First-principles data

Al₂O₅Si (C2/c, No. 15) | r2SCAN meta-GGA | energy relative to the P-1 phase: 84.73 meV/atom
AlCu (R-3m, No. 166) | PET-MAD-S 1.6 (machine-learned potential) | energy relative to the P-1 phase: 116.5 meV/atom